Calculated properties

Cs2NdScS4 (P2/c), (010) surface
functional: r2SCAN+rVV10
surface formation energy: 0.5 J m⁻²